Simulation summary

At the PBEsol+D3(BJ) level, the beta-silver gallate(010) surface (14.2 Å thick layer) shows an IP of 5.9 eV. At the DFT (LDA) level, the (11-20) face of caesium hexafluoroplatinate(IV) (No. 164) (12.4 Å thick layer) shows an IP of 6.2 eV. At the BLYP level, the YAsO(100) surface (No. 44) (3.9 Å thick layer) shows an IP of 3.8 eV. At the hybrid DFT (HSE06) level, the Sn3As2S6(10-11) surface (No. 147) (8.8 Å thick layer) shows an IP of 5.1 eV. At the HISS+SOC level, the ordered Ga0.5Al0.5P0.75As0.25(11-20) surface (No. 156) (5.8 Å thick layer) shows an IP of 6.3 eV. According to mTASK, the rubidium calcium trichloride(100) surface (No. 127) (3.7 Å thick layer) has an IP of 7.0 eV. According to SG4, the InBiS3(001) surface (No. 62) (19.5 Å thick layer) has an IP of 5.8 eV. At the DFT (r2SCAN) level, the ordered Ga0.5Al0.5As0.5Sb0.5(100) surface (No. 25) (18.8 Å thick layer) shows an IP of 4.9 eV. According to r²SCAN+D3(BJ), the Zn2MgO3(11-20) surface (No. 164) (4.5 Å thick layer) has an IP of 4.6 eV. According to DFT (r2SCAN), the ordered Ge0.25Si0.75(110) surface (No. 122) (H-terminated 15.5 Å slab) has an IP of 4.7 eV. According to hybrid DFT (HSE06), the In2Sc3Te6(110) surface (No. 12) (11.9 Å thick layer) has an IP of 4.9 eV. According to HISS+SOC, the BiLi9Sb2(001) surface (No. 71) (13.9 Å thick layer) has an IP of 3.8 eV. According to DFT (r2SCAN), the ordered Hg0.2Zn0.8S0.2Te0.8(11-20) surface (No. 160) (4.3 Å thick layer) has an IP of 5.7 eV. At the HSEsol level, the ordered Cd0.5Hg0.5S(10-10) surface (No. 166) (5.9 Å thick layer) shows an IP of 4.9 eV. According to WC, the AgLuCs2F6(110) surface (No. 225) (6.4 Å thick layer) has an IP of 6.2 eV. According to WC, the ScBaTe3(001) surface (No. 12) (8.1 Å thick layer) has an IP of 4.3 eV.